The band of the bend of OH bonded to Hf and Si (the lower in wavenumber of 2 such; one mode per cell) at the reacting site before the step Hf-O-H* + GaMe3 → Hf-O-GaMe2* + CH4 (earlier: HfCl4 binds at O-H and loses Cl as HCl, then H2O replaces the grafted group's Cl with OH, releasing HCl (three times)) on OH-terminated α-cristobalite SiO₂(101) with 4.9 single Si-OH groups per nm² (A_cell = 1.6 nm²) was studied in r²SCAN+rVV10 (remark: such values missed their lab check in r2SCAN+rVV10; less sure, as it couples to atoms that were held), where its harmonic frequency equals 521 cm⁻¹.

Within r2SCAN, Be_Ga-P_N in alpha-GaN (charge 0, Cs symmetry, local vibrational mode: the highest of 6, mainly a stretch of P-Be, in a phonon gap) (remark: its lab check passed, but had no case like this) is found to have a harmonic vibrational frequency of 524 cm⁻¹.

Within rev-vdW-DF2, the band of the antisymmetric Mo-N stretch of NH2 bonded to two Mo (one mode per cell) at the reacting site after the step NH3 → NH2* + H* (NH3 dissociates at a bond to H) on O/Mo(110) (2×1), 0.5 ML in threefold hollow sites (A_cell = 1.1 nm²) (remark: such values missed their lab check in r2SCAN+rVV10; the product may have lower forms) is found to have a harmonic frequency of 362 cm⁻¹.

Within r²SCAN+rVV10, the band of the antisymmetric C-H stretch of CH2 bonded to C and Ru (2 modes per cell) at the reacting site after the step Ru(dmbd)(CO)3 → Ru(dmbd)(CO)2* + CO (dmbd = 2,3-dimethylbutadiene) on hydroxylated (0001) surface of α-Al₂O₃ at a bridging OH coverage of 15.3 nm⁻² (A_cell = 1.4 nm²) (remark: such values missed their lab check in r2SCAN+rVV10; the product may have lower forms) is found to have a harmonic band position averaged over modes with intensities as weights of 3150 cm⁻¹, an anharmonic frequency (Morse estimate) of 3020 cm⁻¹ and a harmonic wavenumber after deuteration (H → D) of 2343 cm⁻¹.

The band of the skeletal bend at CH bonded to two C and Hf (mixed with the bend of CH bonded to two C and Hf; the highest in wavenumber of 3 such; 2 modes per cell) at the reacting site after the step Si-H* + Hf(MeCp)2Me(OMe) → Si-Hf(MeCp)2(OMe)* + CH4 on H-terminated Si(100)-(2×1) (one H per dimer atom) (A_cell = 1.2 nm²) was studied in r²SCAN+rVV10 (remark: the product may have lower forms), where its harmonic band position averaged over modes with intensities as weights equals 864 cm⁻¹.

The band of the wag of NH2 bonded to Hf and Si (the 2nd highest in wavenumber of 3 such; one mode per cell) at the reacting site before the step N-HfCl3* + N2H4 → N-HfCl2(NHNH2)* + HCl (earlier: HfCl4 binds at N-H and loses Cl as HCl) on β-phase Si₃N₄ (0001) surface with areal densities of 6.0 NH₂/nm² and 6.0 NH/nm² (A_cell = 1.5 nm²) was studied in rev-vdW-DF2 (remark: such values missed their lab check in r2SCAN+rVV10), where its harmonic frequency equals 895 cm⁻¹.

Within r²SCAN+rVV10, a gain peak (mostly the C-H stretch of CH3 bonded to N; the lower in wavenumber of 2 such) in the infrared difference spectrum (after less before, reacting groups only, field normal to the surface, 20 cm-1 line width) of the step SiMe3(NMe2) → SiMe3* + NMe2* on adsorbate-free hexagonal La₂O₃(0001) (A_cell = 1.2 nm²) (remark: such values missed their lab check in r2SCAN+rVV10; the product may have lower forms) is found to have a harmonic frequency of 2705 cm⁻¹.

Within RPBE at r²SCAN's lattice, Si on Hf's site next to Sr on Hf's site in HfZrO4 (Pc) (polar orthorhombic phase, Hf and Zr in alternate (001) planes, charge -2, C1 symmetry, local vibrational mode: the 3rd highest of 3, mainly a stretch of O-Si) (remark: its lab check passed, but had no case like this; may lie within the host's longitudinal optical band) is found to have a harmonic vibrational frequency of 794 cm⁻¹.

Within HSE06 at r²SCAN's lattice, B_Si-Oᵢ in zinc-blende Si₀.₅Ge₀.₅ (F4̄3m) (an ordered alloy, charge -1, C1 but nearly Cs symmetry, local vibrational mode: the highest of 6, mainly a stretch of Si-O) (remark: the structure may be metastable in r2SCAN) is found to have an ω_harm (64-site cell, 1 k-point) of 1052 cm⁻¹.

Within RPBE at r²SCAN's lattice, Te_P-Hᵢ in zinc-blende GaP (charge 0, C3v symmetry, local vibrational mode: the highest of 2, mainly a stretch of Ga-H) (remark: the cell may be too small) is found to have an ω_harm (64-site cell, 1 k-point) of 1570 cm⁻¹.

Within rev-vdW-DF2, the band of the wag of SiH2 bonded to two O (mixed with the antisymmetric Si-O stretch of O bonded to Ga and Si; one mode per cell) at the reacting site after the step O-H* + O-SiH2(NEt2)* → (O)2SiH2* + HNEt2 (earlier: SiH2(NEt2)2 binds at O-H and loses NEt2 as HNEt2) on amorphous InGaZnO₄ surface with 6.9 OH groups per nm² (A_cell = 1.2 nm²) (remark: such values missed their lab check in r2SCAN+rVV10; one small patch, and a learned potential made the glass; the product may have lower forms) is found to have a harmonic frequency of 899 cm⁻¹.

Within r²SCAN+rVV10, the band of the rock of CH3 bonded to N (mixed with the antisymmetric N-C stretch of CH3 bonded to N; the lower in wavenumber of 2 such; 12 modes per cell) at the reacting site after the step Hf(NMe2)4 → Hf(NMe2)3* + NMe2* on bare AlN(101̄0) surface with no adsorbates (A_cell = 0.9 nm²) (remark: the product may have lower forms) is found to have a harmonic band position averaged over modes with intensities as weights of 1119 cm⁻¹ and a harmonic wavenumber after deuteration (H → D) of 955 cm⁻¹.